First-principles data

* hydroxylated (101) face of α-cristobalite SiO₂ with 4.9 OH nm⁻² present as single silanols, band of the Mo-O stretch of O bonded to Mo and Si (mixed with the Si-O stretch of O bonded to Mo and Si; one mode per cell) at the reacting site before the step O-MoCl4* + H2O → O-MoCl3(OH)* + HCl (earlier: MoCl5 binds at O-H and loses Cl as HCl), lateral cell size 1.6 nm²: r2SCAN+rVV10 mean length of the stretching bonds 1.791 Å, Cartesian force constant between the bond's two atoms (along the bond) 28.7 eV/Å², share of the named motion in the band 40 %
* hydroxylated monoclinic HfO2(-111), with 2.3 terminal OH and 2.3 bridging OH per nm², band of the O-H stretch of OH bonded to Hf (one mode per cell) at the reacting site before the step OH* + CF3COOH → O2CCF3* + H2O, 1.3 nm² cell: DFT (PBEsol) mean length of the stretching bonds 0.972 Å
* otherwise hydrogen-terminated Si(110) surface, band of the Si-H stretch of SiH bonded to Ge and two Si (one mode per cell) at the reacting site before the step Cl* + H* → HCl(g) (at two bonded surface atoms (Ge-Cl and Ge-H)), lateral cell size 1.3 nm²: r2SCAN+rVV10 mean length of the stretching bonds 1.492 Å, Cartesian force constant between the bond's two atoms (along the bond) 16.1 eV/Å²
* hydroxyl-terminated α-Al₂O₃(0001) (15.3 μ-OH/nm²), band of the Mo-O stretch of O bonded to Mo (one mode per cell) at the reacting site after the step O-H* + MoOCl4 → O-MoOCl3* + HCl, lateral cell size 1.4 nm²: DFT (PBEsol) (remark: the product may have lower forms) mean length of the stretching bonds 1.673 Å
* bare Ru(0001), band of the antisymmetric C-H stretch of CH3 bonded to three Ru (one mode per cell) at the reacting site before the step Me* + H* → CH4 (earlier: CH4 dissociates at a bond to H), 1.0 nm² cell: DFT (PBEsol) mean length of the stretching bonds 1.141 Å
* 2×1-reconstructed (100) face of germanium with each row consisting of identically oriented OH–Ge–Ge–H dimers, band of the Ge-O stretch of OH bonded to Ge (one mode per cell) at the reacting site after the step O-H* + Hf(NEtMe)4 → O-Hf(NEtMe)3* + HNEtMe, lateral cell size 1.3 nm²: rev-vdW-DF2 (remark: the product may have lower forms) mean length of the stretching bonds 1.811 Å
* bare AlN(10-10), band of the symmetric C-H stretch of CH3 bonded to N (2 modes per cell) at the reacting site after the step SiMe3(NMe2) → SiMe3* + NMe2*, lateral cell size 0.9 nm²: r2SCAN+rVV10 (remark: the product may have lower forms) mean length of the stretching bonds 1.104 Å, Cartesian force constant between the bond's two atoms (along the bond) 26.5 eV/Å²
* hydroxyl-terminated wurtzite-type ZnO(101̄0) with 3.0 terminal and 3.0 bridged OH per nm² plus 3.0 coadsorbed H₂O per nm², band of the antisymmetric O-H stretch of hydrogen-bonded OH2 bonded to Zn (4 modes per cell), lateral cell size 1.3 nm²: r2SCAN+rVV10 mean length of the stretching bonds 1.004 Å, Cartesian force constant between the bond's two atoms (along the bond) 31.9 eV/Å², hydrogen-bond length from H to O 1.68 Å
* bare Cu(111), band of the symmetric Cu-N stretch of NH bonded to C and two Cu (one mode per cell) at the reacting site after the step aniline → NHPh* + H* (aniline dissociates at a bond to H), 0.9 nm² cell: DFT (PBEsol) (remark: the product may have lower forms) mean length of the stretching bonds 2.031 Å
* otherwise clean GaN(10-10), band of the N-H stretch of NH bonded to three Ga (one mode per cell) at the reacting site before the step H* + H* → H2(g) (at two bonded surface atoms (Ga-H and N-H)), 1.3 nm² cell: rev-vdW-DF2 mean length of the stretching bonds 1.030 Å
* β-Si₃N₄(0001) functionalized with NH₂ at 6.0/nm² and NH at 6.0/nm², band of the N-H stretch of NH bonded to Mo and N (mixed with the antisymmetric N-H stretch of hydrogen-bonded NH2 bonded to N; one mode per cell) at the reacting site after the step N-MoF5* + N2H4 → N-MoF4(NHNH2)* + HF (earlier: MoF6 binds at N-H and loses F as HF; one surface proton had also moved), lateral cell size 1.5 nm²: r2SCAN+rVV10 (remark: the product may have lower forms) mean length of the stretching bonds 1.014 Å, Cartesian force constant between the bond's two atoms (along the bond) 41.3 eV/Å², share of the named motion in the band 58 %
* hydroxylated monoclinic ZrO2(-111), with 2.3 terminal OH, 2.3 bridging OH and 2.3 H2O per nm², band of the O-H stretch of hydrogen-bonded OH2 bonded to Zr (3 modes per cell), 1.3 nm² cell: DFT (PBEsol) mean length of the stretching bonds 1.035 Å